## H|Si4|CN at −1% strain with 15×10¹² electrons per cm²
Quantum ESPRESSO (PBE, charged gate) results
Stark contribution to the band-gap shift: -47 meV

## F/Si$_6$/CH3 under 2.5% compressive strain with an electron density of 1.2×10¹³ cm⁻²
Quantum ESPRESSO (PBE, charged gate) results
Stark contribution to the band-gap shift: -23 meV
gate bias: -0.367 V
capacitance equivalent thickness: 1.88 nm